Calculated properties

Within PBEsol, AgInSTe (space group I212121) is found to have a Voigt–Reuss–Hill shear modulus of 14.49 GPa, a Young's modulus E in the Hill approximation of 39.65 GPa, a Hill-averaged Poisson ratio of 0.368, a polycrystalline longitudinal sound velocity of 3.504 km s⁻¹, a transverse elastic wave velocity in the polycrystal of 1.600 km s⁻¹ and a Debye temperature from elastic constants of 176.7 K.

IrPtSn4 (space group P4/mmm) was studied in PBEsol, where its Voigt–Reuss–Hill shear modulus equals 39.72 GPa, its Young's modulus E in the Hill approximation equals 107.3 GPa, its elastic constant C11 equals 166.3 GPa, its elastic constant C12 equals 95.24 GPa, its elastic constant C13 equals 97.41 GPa and its elastic constant C33 equals 169.5 GPa.

Within PET-OMAD-S (machine-learned potential), InGa3Al2N6 (indium gallium aluminum nitride) (space group Cm) is found to have a Voigt–Reuss–Hill shear modulus of 88.48 GPa, a Young's modulus E in the Hill approximation of 227.1 GPa, a Hill-averaged Poisson ratio of 0.283, an empirically estimated Vickers hardness of 13.36 GPa, a polycrystalline longitudinal sound velocity of 7.327 km s⁻¹ and a transverse elastic wave velocity in the polycrystal of 4.028 km s⁻¹.

the Cr-Zn-Al compound CrZnAl2 (space group I-4m2) was studied in PET-OMat-S (machine-learned potential), where its Voigt–Reuss–Hill shear modulus equals 62.54 GPa, its Young's modulus E in the Hill approximation equals 162.5 GPa, its elastic constant C11 equals 191.6 GPa, its elastic constant C12 equals 171.3 GPa, its elastic constant C13 equals 63.21 GPa and its elastic constant C33 equals 242.3 GPa.

the Ti-Nb-Mo-Cu compound TiNbMoCu (space group F-43m) was studied in SevenNet-l3i5 (machine-learned potential), where its Voigt–Reuss–Hill shear modulus equals 18.17 GPa, its Young's modulus E in the Hill approximation equals 52.50 GPa, its elastic constant C11 equals 161.4 GPa, its elastic constant C12 equals 157.3 GPa, its elastic constant C44 equals 51.17 GPa and its Hill-averaged Poisson ratio equals 0.445.

CsRbThSnS4 (space group P2/m) was studied in PBEsol, where its Voigt–Reuss–Hill shear modulus equals 21.88 GPa, its Young's modulus E in the Hill approximation equals 55.72 GPa, its Hill-averaged Poisson ratio equals 0.273, its polycrystalline longitudinal sound velocity equals 3.792 km s⁻¹ and its transverse elastic wave velocity in the polycrystal equals 2.118 km s⁻¹.

Pd2AgAu (space group P2/m) was studied in SevenNet-0 (machine-learned potential), where its Voigt–Reuss–Hill shear modulus equals 24.44 GPa, its Young's modulus E in the Hill approximation equals 69.00 GPa, its Hill-averaged Poisson ratio equals 0.411, its polycrystalline longitudinal sound velocity equals 3.553 km s⁻¹, its transverse elastic wave velocity in the polycrystal equals 1.378 km s⁻¹ and its Debye temperature from elastic constants equals 182.0 K.

Cd3ZnHgSe3Te2 (space group Cm) was studied in Stillinger-Weber (force field), where its Voigt–Reuss–Hill shear modulus equals 24.11 GPa, its Young's modulus E in the Hill approximation equals 62.55 GPa, its ω_max(Γ) of the simulation cell equals 297.1 cm^-1, its enthalpy of mixing ΔH_mix from the Cm end members Cd3Zn2Se3Te2 and Cd3Hg2Se3Te2 equals 1.993 meV atom⁻¹, its Hill-averaged Poisson ratio equals 0.297 and its polycrystalline longitudinal sound velocity equals 3.645 km s⁻¹.